DFT results

| Crystal | Case | Method | Remark | Result |
|---|---|---|---|---|
| bare monoclinic-phase HfO2 (-111) substrate | Cl atom (bonded to 2 Hf of the surface) of the adsorbed product of the step SiCl4 → SiCl3* + Cl*, coverage 0.76 per nm² | HSE06 ΔSCF on r2SCAN+rVV10 geometries | not checked against measurements; the product may have lower forms | core-level Cl 2p3/2 binding-energy shift (relative to Cl bonded to Si in gaseous SiCl4) -3.32 eV |
| clean Cu(111) surface | Cl atom (in AlCl2; bonded to Al) of the adsorbed product of the step AlCl3 → AlCl2* + Cl*, coverage 1.14 per nm² | PBEsol ΔSCF on r2SCAN+rVV10 geometries | not checked against measurements; the product may have lower forms | core-level Cl 2p3/2 binding-energy shift (relative to Cl bonded to Al in gaseous AlCl3, after adding the adsorbate-free surface's work function) -2.90 eV |